| Formula | Symmetry | System | Method | Atomic volume [Å^3/atom] |
|---|---|---|---|---|
| Sb₂Ga₂Al₃As₇ | R3m, No. 160 | - | LDA | 24.9 |
| SnGeBi₂Te₅ | R3m, No. 160 | under uniaxial strain of +0.8% in the [1-100] direction | rVV10 | 34.8 |
| Zn₂SnO₄ (zinc tin oxide) | Imma, No. 74 | - | r²SCAN+D3(BJ) | 11.5 |
| Al4NAs2Sb | I-42m | at 0.5 GPa | PBEsol | 19.9 |
| Pb₄CdSTe₄ | R-3m, No. 166 | +1.6% isotropic strain within the (0001) plane | r²SCAN | 32.1 |
| Na2TiCrS4 | P2/m | - | r²SCAN | 18.3 |
| NaSbW2O8 | I-4 | - | r²SCAN | 12.8 |
| PtZn₂Cu intermetallic | Cmmm, No. 65 | - | HSE06 | 13.8 |
| Al₃NAs₂ | I-4m2, No. 119 | under uniaxial strain of -0.75% in the [110] direction | PBEsol | 17.7 |
| ZrFeRhGa intermetallic | F-43m, No. 216 | +1.5% isotropic strain within the (001) plane | HSEsol | 14.4 |
| Sc₂InAl₂N₅ (scandium indium aluminum nitride) | R-3m, No. 166 | -3.6% isotropic strain within the (0001) plane | PBEsol | 9.7 |
| HfAlC2 | P4/mmm | - | BEEF-vdW | 11.5 |